Calculated properties

Within r2SCAN+rVV10, zinc blende Al0.67Sc0.33N with compensating vacancies on 2.08% of the cation sites and compensating vacancies on 2.08% of the N sites (stress-free, one quasi-random Al31Sc16N47 cell) is found to have an a-axis length of 4.538 Å.
Within r2SCAN with HSE06 band edges, interstitial Ni in cubic BAs in F-43m (in the growth that favours it most, with chemical potentials relative to the elements of -0.82 eV for Ni) (remark: a lower state may be missing; not checked against measurements) is found to have a defect formation energy at the valence band maximum (q = 0) of 3.49 eV and a defect formation energy at mid-gap of 3.49 eV.